DFT results

At the rev-vdW-DF2 level, the band of the Ge-Si stretch of SiH2 bonded to C and Ge (one mode per cell) at the reacting site after the step SiH3CH3(g) → SiH2CH3* + H* (at neighbouring atoms of two dimers in one row (bare Si and bare Ge)) on clean Si(001)-(2×1) surface (2.4 nm² cell) (remark: the product may have lower forms) shows a harmonic frequency of 337 cm-1.